antiperovskite Sc3InN (Pm-3m, #221), +1% biaxial strain in the (001) plane by PBE => D(E) averaged from about 0.2 eV below to about 0.2 eV above EF 0.506 states/eV per atom, strain energy per atom 2.561 meV/atom, ⟨σ∥⟩ (tension positive) 2.241 GPa